Simulation summary

bare Rh(111), C atom (in C4CrO4; bonded to O and Cr, and to 2 Rh of the surface) of reacted Cr(CO)6 (split into C4CrO4 (on Rh) and 2 × CO (on Rh)), coverage 1.01 per nm² | r2SCAN+rVV10 (remark: other products may be lower) | C-O bond distance: 1.21 Å | C-Cr bond distance: 1.92 Å | shortest C–Rh bond length to the surface: 2.08 Å | longest C–Rh bond length to the surface: 2.54 Å | height along the surface normal, measured from the adsorbate-free slab's topmost heavy atom: 1.8 Å
ZrO₂(1̄11) (monoclinic, hydroxylated, bridging OH at 4.5 nm⁻²), C atom (bonded to O and Co; one of 2 alike) of intact adsorbed CoCp(CO)2, coverage 0.75 per nm² | r2SCAN+rVV10 | C-O bond distance: 1.15 Å | C-Co bond distance: 1.71 Å | height along the surface normal, measured from the adsorbate-free slab's topmost heavy atom: 1.6 Å
hydroxyl-covered hexagonal La₂O₃(0001) bearing 10.0 OH groups per square nanometer, C atom (bonded to O and 2 C, and to O of the surface) of intact adsorbed hexafluoroacetylacetone (enol), coverage 0.83 per nm² | r2SCAN+rVV10 (remark: one of several forms of this termination; the surface is metastable, as it has a lower form; a bond of the surface opens) | C-O bond distance: 1.43 Å | minimum bond distance r_min(C–C): 1.51 Å | d_max(C–C): 1.55 Å | carbon–oxygen bond distance to the surface: 1.38 Å | height along the surface normal, measured from the adsorbate-free slab's topmost heavy atom: 1.2 Å
Mo(110) surface with a 1/2 ML (2×1) oxygen overlayer in threefold sites, C atom (in C12H10Co2O6; bonded to O, C and 2 Co) of reacted dicobalt hexacarbonyl tert-butylacetylene (rearranged), coverage 0.55 per nm² | r2SCAN+rVV10 (remark: other products may be lower) | C-O bond distance: 1.32 Å | d(C–C): 1.43 Å | smallest bond length d(C–Co): 1.97 Å | maximum bond distance r_max(C–Co): 2.19 Å | height along the surface normal, measured from the adsorbate-free slab's topmost heavy atom: 1.5 Å
uncovered (111) face of copper, C atom (in C5O5W; bonded to O and W, and to Cu of the surface; one of 2 alike) of the adsorbed product of the step W(CO)6 → W(CO)5* + CO*, coverage 1.14 per nm² | r2SCAN+rVV10 (remark: the product may have lower forms) | C-O bond distance: 1.15 Å | C-W bond distance: 2.06 Å | carbon–copper bond distance to the surface: 2.45 Å | height along the surface normal, measured from the adsorbate-free slab's topmost heavy atom: 2.6 Å
uncovered (111) face of aluminum, C atom (in C6H5CoO; bonded to O and Co) of the adsorbed product of the step CoCp(CO)2 → Co(C5H5)(CO)* + CO*, coverage 0.91 per nm² | r2SCAN+rVV10 (remark: the product may have lower forms) | C-O bond distance: 1.17 Å | C-Co bond distance: 1.70 Å | height along the surface normal, measured from the adsorbate-free slab's topmost heavy atom: 2.3 Å